Crystal; Space group; Functional; Magnetic moment [Bohr magnetons per atom]
Y2Fe6Co6P7; P-6, hexagonal; DFT-r2SCAN; 0.18